Formula; System; Theory; Remark; (0/2−) transition level below the conduction band [eV]
O at an interstitial site in amorphous InGaZnO4 formed by cooling at 270 K/ps; peroxide site, bond lengths at q = 0: O–Zn 1.91 and 1.98 Å on one end, O–Ga 1.91 Å and O–Zn 2.16 Å on the other; r2SCAN; "a learned potential made the glass; not checked against measurements, and a related check on crystals missed; the RPA puts such levels lower in energy; one site in one model"; 0.93